DFT results

At the DD-RSH-CAM level, Zr on Mg's site in MgZn3Se4 (P-43m) (an ordered alloy) shows a PL FWHM (300 K, hole capture, initial charge +1) of 0.34 eV.